Al incorporated on the Si sublattice in tetragonal Hf2Si (I4/mcm, #140) (1 in 8) was studied in r2SCAN, where its energy of substitution equals 1.4 eV.
Within r2SCAN+D3(BJ)-ATM, a tetragonal Zr2InAl(100) slab (I-4m2, #119) (4.1 Å film) is found to have an E_surf of 1.8 J/m2.
Within PBEsol, a monoclinic InGaP2(010) slab (Cm, #8) (4.0 Å film) is found to have a conduction band minimum below the vacuum level of 3.7 eV.
a monoclinic Pd3Ag8(001) slab (C2/m, #12) (9.8 Å film) was studied in PBEsol, where its WF equals 4.5 eV.